Computed values

| compound | symmetry | method | density [g/cm³] | energy above competing phases [meV/atom] | cohesive energy [eV/atom] | states at Fermi level [per eV per atom] |
|---|---|---|---|---|---|---|
| tetragonal Gd₄Cu₂O | I4/mmm, #139 | r2SCAN | 8.26 | 87 | 4.72 | 0.85 |